Simulation summary

formula  space group  system  method  remark  result
CrB-type VB  Cmcm  (001) surface, 7.4 Å film  r2SCAN  -  D(E) averaged from about 0.2 eV below to about 0.2 eV above EF 0.373 states/eV per atom
Mo3CrC2N2 (11-20) surface  P-6m2  4.2 Å thick film  PBE  doubtful  D(E) averaged from about 0.2 eV below to about 0.2 eV above EF 0.681 states/eV per atom
FeCo2  P-3m1  (11-20) surface, 6.2 Å film  LDA  -  D(E) averaged from about 0.2 eV below to about 0.2 eV above EF 1.283 states/eV per atom; spin polarisation in the vicinity of the Fermi level -54.51 %; highest spin magnetic moment among all atomic sites 2.813 μ_B
Ni-Mn-Fe compound Ni2MnFe  P4/mmm  -  PBE  doubtful  D(E) averaged from about 0.2 eV below to about 0.2 eV above EF 0.756 states/eV per atom; Fermi velocity averaged over the Fermi surface 3.437 10⁵ m/s; spin polarisation in the vicinity of the Fermi level -41.64 %
Pt-Sn compound PtSn4  Ccce  -  WC  -  D(E) averaged from about 0.2 eV below to about 0.2 eV above EF 0.340 states/eV per atom
NiCuAl2  P4/mmm  (110) surface, 10.2 Å film  WC  -  D(E) averaged from about 0.2 eV below to about 0.2 eV above EF 0.352 states/eV per atom
FeB-type TiSi  Pnma  (001) surface, 7.4 Å film  WC  -  D(E) averaged from about 0.2 eV below to about 0.2 eV above EF 1.033 states/eV per atom
Y-Pd-Pb compound Y2Pd2Pb  P4/mbm  (100)-oriented surface, 7.7 Å thick film  vdW-DF-cx  doubtful  D(E) averaged from about 0.2 eV below to about 0.2 eV above EF 0.691 states/eV per atom
bcc Fe  Im-3m  (001) surface, 8.4 Å film  optB88-vdW  -  D(E) averaged from about 0.2 eV below to about 0.2 eV above EF 1.484 states/eV per atom; spin polarisation in the vicinity of the Fermi level -23.86 %; highest spin magnetic moment among all atomic sites 2.849 μ_B
Fe3Co2  Fmmm  -  PBEsol  doubtful  D(E) averaged from about 0.2 eV below to about 0.2 eV above EF 1.178 states/eV per atom
CsCl-type iron rhodium (110) surface  -  10.6 Å thick film  PBE  doubtful  D(E) averaged from about 0.2 eV below to about 0.2 eV above EF 0.821 states/eV per atom
HfNbS4 (hafnium niobium sulfide)  P2/m  2D sheet, layer count 2  optB88-vdW  -  D(E) averaged from about 0.2 eV below to about 0.2 eV above EF 0.419 states/eV per atom
CrMnAs2  -  (010) film, about 12 Å thick (on the ordered crystal's own axes)  r2SCAN  -  D(E) averaged from about 0.2 eV below to about 0.2 eV above EF 0.563 states/eV per atom; spin polarisation in the vicinity of the Fermi level -12.25 %; highest spin magnetic moment among all atomic sites 2.974 μ_B
Ca-Ag-Ga compound Ca2AgGa  Amm2  -  PBEsol  -  D(E) averaged from about 0.2 eV below to about 0.2 eV above EF 0.817 states/eV per atom; Fermi velocity averaged over the Fermi surface 4.070 10⁵ m/s
gold  -  (001)-cut slab, ca. 10 Å thick, outermost gold exchanged for iron  RPBE  -  D(E) averaged from about 0.2 eV below to about 0.2 eV above EF 1.125 states/eV per atom; spin polarisation in the vicinity of the Fermi level -72.59 %; highest spin magnetic moment among all atomic sites 3.095 μ_B
α-tantalum (110) surface  -  7.0 Å thick film  LDA (VWN)  -  D(E) averaged from about 0.2 eV below to about 0.2 eV above EF 1.304 states/eV per atom